formula  symmetry  case  functional  remark  result  expt.
Sn2YCa  No. 123  -  r²SCAN  -  density of states within about 0.4 eV of the Fermi level 0.556 states/eV per atom  -
Zn6Ag6Sr  No. 12  V_Ag[0] (site 1 of 3), 26 atoms/cell  AM05  -  density of states within about 0.4 eV of the Fermi level 0.344 states/eV per atom  -
MgSiO3 post-perovskite  Cmcm  -  rSCAN  -  calculated widest gap near the Fermi level 6.019 eV; calculated gap between filled and empty levels 6.019 eV  MgSiO3 (enstatite, Pbca): band gap = 8.8 eV (300 K, normal-incidence specular reflectance)
VMnCsCl6  No. 149  (11-20) surface, 9.5 Å thin film  r²SCAN  -  magnetic moment 0.78 μB/atom  -
Cd3Zn3Hg4S6Te4  No. 8  -  SevenNet-0 (machine-learned potential)  -  shear modulus (Hill average) 10.77 GPa; Young's modulus (Hill average) 29.84 GPa; highest zone-centre vibration of the computed cell 269.2 cm⁻¹; energy of mixing from Hg2Cd3S3Te2 and Hg2Zn3S3Te2 in the R3m structure 1.149 meV/atom; Poisson's ratio (Hill average) 0.386; longitudinal speed of sound in a polycrystal 3.109 km/s  -
LiNaH2S2  No. 5  I_S, site fraction 1/8  r²SCAN  doubtful  net spin moment of the cell 0.333 μB  -
LaCoGeN  P4/nmm  -  v2-sregTM  -  density of states within about 0.2 eV of the Fermi level 0.487 states/eV per atom  -
Ga3ZnCa  No. 107  (100) surface, 4.1 Å thin film  GGA-PBEsol  -  surface energy 0.94 J/m2  -
ZnSr2PAs  No. 11  (100) surface, 14.1 Å thin film  PET-MAD-S 1.6 (machine-learned potential)  -  surface energy 0.43 J/m2  -
Co2IrSc4  No. 166  Al_Co, site fraction 1/8  GGA-PBEsol  -  substitution energy -0.14 eV  -
CaLiAs  No. 129  (100) surface, 10.5 Å thin film  LDA  doubtful: the cell, or its vacuum, may be too small for this result  ionization potential 3.14 eV  -
GaNiV  No. 194  -  HSE03  -  density of states within about 0.2 eV of the Fermi level 0.712 states/eV per atom  -